First-principles data

1. AgPuF6 (P-31c): r2SCAN+U m(Ag) -0.12 μB, m(Pu) 2.83 μB
2. VMoPt2 (P4/mmm): r2SCAN m(V) 1.13 μB, m(Mo) -0.62 μB, m(Pt) -0.05 μB
3. Cs2CrI2Cl2 (Cmce): r2SCAN+U+rVV10 m(Cr) 3.49 μB, m(I) -0.03 μB
4. YbRuGe (P4/nmm): r2SCAN m(Yb) 0.21 μB
5. LaRuGa3 (Pm-3m): r2SCAN m(Ru) 0.07 μB
6. Fr2CrAs2 (Ibam): r2SCAN+rVV10 m(Cr) 2.66 μB, m(As) -0.23 μB
7. Ti2TaZn (P4/mmm): r2SCAN m(Ti) 0.63 μB, m(Ta) -0.12 μB
8. Pu3As2O2 (C2/m): r2SCAN m(As) -0.21 μB, m(O) -0.07 μB
9. Ni2Au (Fd-3m): r2SCAN m(Ni) 0.57 μB
10. Hf2NiAl3 (P63/mmc): r2SCAN m(Hf) 0.34 μB, m(Ni) 0.17 μB
11. CsBiMnCl6 (P312): r2SCAN+U+rVV10 m(Mn) 4.50 μB
12. NaIn2UI6 (R3): r2SCAN+U m(U) 2.86 μB
13. Gd2Ir2Be (Immm): r2SCAN m(Gd) 7.09 μB, m(Ir) -0.08 μB
14. Pu2ClF6 (Immm): r2SCAN m(Pu) 4.02 μB
15. LuCm(PO4)2 (I-4m2): r2SCAN Cm local moment m_Cm 6.43 μB
16. Sr4PdZn (C2/c): r2SCAN m(Zn) 0.15 μB